tetragonal WO₃ in P4/ncc, ε_[001] = +0.75%, uniaxial; HSE06 hybrid DFT; calculated VBM–CBM gap: 2.18 eV [experiment: unstrained WO3 (P21/c): band gap 2.7 eV (indirect)]